DFT results

HSEsol predicts that KBiSn2O6 (Fm-3m) has a calculated VBM–CBM gap of 2.43 eV.